Computed values

According to r²SCAN+U, Sr2FeTiO6 (P4/mmm) has a volume of 12 Å³ per atom.